DFT results

We ran r2SCAN+rVV10 on a film of TiAl3 (112) on KTbS2 (10-14) and found that its shortest interatomic distance across the interface is 2.50 Å and its dipole-induced potential shift at the interface is 1.29 eV.

We ran r2SCAN+rVV10 on a film of Ru (10-10) on MgTe2O5 (010) and found that its shortest interatomic distance across the interface is 1.89 Å and its dipole-induced potential shift at the interface is -0.375 eV.

We ran r2SCAN+rVV10 on Fm-3m Ac(100) on Pmc21 InGaN2(100) [wurtzite (11-20)] and found that its shortest interatomic distance across the interface is 2.35 Å and its dipole-induced potential shift at the interface is -1.49 eV.

We ran r2SCAN+rVV10 on a film of V3B2 (110) on NdRhO3 (001) and found that its shortest interatomic distance across the interface is 1.83 Å and its dipole-induced potential shift at the interface is 0.670 eV.

We ran r2SCAN+rVV10 on a film of AgInSe2 (103) on Si (100), lattice match 2 and found that its shortest interatomic distance across the interface is 2.31 Å and its dipole-induced potential shift at the interface is 0.604 eV.

We ran r2SCAN+rVV10 on P63/mmc NbSe2(0001) on Pmc21 AlGaN2(010) [wurtzite (10-10)] and found that its shortest interatomic distance across the interface is 2.38 Å and its dipole-induced potential shift at the interface is 0.759 eV.

When a film of Cu2GeTe3 (010) on InP (110) is calculated with r2SCAN+rVV10, the shortest interatomic distance across the interface is 2.23 Å and the dipole-induced potential shift at the interface is -0.385 eV.

We ran r2SCAN+rVV10 on Fm-3m Al(111) on R-3c Ti2O3(0001) and found that its shortest interatomic distance across the interface is 2.67 Å.

When Pm-3m LiTl(100) on I41/amd YVO4(110) is calculated with r2SCAN+rVV10, the shortest interatomic distance across the interface is 1.87 Å and the dipole-induced potential shift at the interface is -1.88 eV.

We ran r2SCAN+rVV10 on a film of YGe3 (010) on GaAs (110) and found that its shortest interatomic distance across the interface is 2.81 Å and its dipole-induced potential shift at the interface is -2.11 eV.

We ran r2SCAN+rVV10 on a film of Mg (0001) on perovskite CaSnO3 (100) and found that its shortest interatomic distance across the interface is 1.93 Å and its dipole-induced potential shift at the interface is 0.186 eV.

When a film of AlB2-type YSi2 (11-20) on Bi2O2S (021) is calculated with r2SCAN+rVV10, the shortest interatomic distance across the interface is 2.15 Å and the dipole-induced potential shift at the interface is 0.126 eV.

We ran r2SCAN+rVV10 on a film of NdZn (100) on Sb2AsS2 (20-1) and found that its shortest interatomic distance across the interface is 2.41 Å and its dipole-induced potential shift at the interface is -0.872 eV.

We ran r2SCAN+rVV10 on I4/mmm MoSi2(101) on P21/m V2O5(001) and found that its shortest interatomic distance across the interface is 1.64 Å and its dipole-induced potential shift at the interface is -2.08 eV.

When Pm-3n Mo3Ga(111) on P63/m Ba4Ta2O9(0001) is calculated with r2SCAN+rVV10, the shortest interatomic distance across the interface is 2.08 Å.

When P4/mmm BaNb4O6(001) on F-43m BeS(110) is calculated with r2SCAN+rVV10, the shortest interatomic distance across the interface is 2.72 Å and the dipole-induced potential shift at the interface is -0.972 eV.